Compound	Space group	Case	Theory	Remark	Result
GaAuSSe	R3m	-	PBE+D3(BJ)	doubtful	mean bond length between the Ga site and its 7 nearest neighbours 2.932 Å
ordered InGa0.5Al0.5O3	R3	-	MACE-MPA-0 (machine-learned potential)	-	C44 73.60 GPa; Poisson's ratio from the Hill-averaged bulk and shear moduli 0.307; v_L (polycrystal) 6.752 km/s; shear sound speed (polycrystalline) 3.560 km/s; Debye characteristic temperature from elastic data 530.0 K
VPdGeSi	Pm	lattice fixed to that of PdNiGeSi	DFT-PBEsol	-	mean distance to the closest neighbouring atom 2.416 Å; mean bond length between the V site and its 10 nearest neighbours 2.593 Å
Co4Cr3B7	Cmcm	-	DFT-PBE	-	E_form -0.30 eV/atom
Sn2CSi5	Cmm2	-3% strain applied along the [100] axis	DFT-PBEsol	-	atomic volume 20.0 Å3/atom
ordered GeS0.5Se0.5	Amm2	-	DFT (LDA)	-	atomic volume 19.9 Å3/atom
PbLa2Li2Si2	Cmc2_1	-	PET-OMat-S (machine-learned potential)	without LO-TO splitting	highest phonon wavenumber at q = 0 (without LO–TO splitting) 430 1/cm
BVO4	I-4	under an applied pressure of 2 GPa	DFT (r2SCAN)	doubtful	electron effective mass 3.90 mₑ